Calculated properties

We ran PET-OMat-S (machine-learned potential) on Ba4Ca8AlPb3 [Cm] and found that its G<sub>VRH</sub> is 11.68 GPa, its Young's modulus E in the Hill approximation is 29.23 GPa, its max. Γ phonon freq. (computed cell) is 208.4 1/cm, its E<sub>mix</sub> (ref. BaCa<sub>2</sub>Al and BaCa<sub>2</sub>Pb, both Cmcm) is 0.124 meV per atom, its Poisson's ratio ν<sub>H</sub> in the Hill approximation is 0.252 and its polycrystalline longitudinal elastic wave velocity v<sub>l</sub> is 3.011 km s⁻¹.